First-principles data

Compound & Space group & Case & Method & Remark & Result \\
\hline
Cs2N3Br & #127 & (100) face, 6.3 Å film & PBEsol & - & calculated band gap 4.0 eV \\
Co2Ni & I41/amd & (101) surface, 10.3 Å film & r²SCAN+rVV10 & - & work function 4.6 eV \\
MoNiP & #62 & (010) face, 10.9 Å film & vdW-DF2 & - & work function 5.0 eV \\
Ca3Ga4Si2 & - & (110) surface slab, about 8 Å thick (on the ordered crystal's own axes) & vdW-DF-C09 & - & density of states within about 0.2 eV of the Fermi level 0.506 states/eV per atom \\
La2Rh2In3 & C2/m & - & PBEsol & - & density of states within about 0.2 eV of the Fermi level 0.658 states/eV per atom; shear modulus (Hill average) 28.69 GPa; Young's modulus (Hill average) 77.69 GPa; Poisson's ratio (Hill average) 0.354; longitudinal speed of sound in a polycrystal 3.825 km/s; transverse speed of sound in a polycrystal 1.819 km/s \\
Heusler ScPd2Ga & - & (110) face, 20.0 Å film & HSE06 & doubtful: it includes the strain energy of another functional's geometry & surface energy 1.3 J/m² \\
InAlPSb & P3m1 & (11-20) surface, 10.6 Å film & PBEsol & - & surface energy 0.4 J/m² \\
YTiIr2Al & I-4m2 & (100) surface, 6.0 Å film & LDA & - & work function 3.6 eV \\
LaPbO & #129 & - & rev-vdW-DF2 & doubtful & density of states within about 0.4 eV of the Fermi level 0.281 states/eV per atom \\
TaNiSi & #189 & (10-10) face, 10.6 Å film & r2SCAN & - & mean distance to the nearest neighbour 2.398 Å; distance between the film's outermost nuclei 9.420 Å; shortest distance between two atoms 2.299 Å \\
Au4In3Sn3Sb2 & #8 & neutral Sn-on-Au antisite defect (SnAu) (next to 5 In and 3 Sb), 36-atom cell & PBEsol & - & density of states within about 0.4 eV of the Fermi level 0.424 states/eV per atom \\
Na2MnSnBr6 & #146 & neutral Br-on-Sn antisite defect (BrSn), 40-atom cell & PBEsol+SOC & - & net spin moment of the cell 17.02 μB; largest spin moment on one atom 4.308 μB; largest orbital moment on one atom, in size 0.109 μB \\
Zr3Rh2PdAl3 & P31m & - & r²SCAN-L & - & density of states within about 0.4 eV of the Fermi level 0.487 states/eV per atom \\
Hf5S5Se3Te2 & Cm & sheet, 1 layer & rVV10 & - & ionization potential 5.1 eV \\
PbTi2O5 & #59 & (100) face, 9.3 Å film & r2SCAN & - & ionization potential 5.7 eV \\
PtSnS & Pca21 & (100) surface, 15.3 Å film & HSE12 & - & calculated smallest direct gap 0.674 eV \\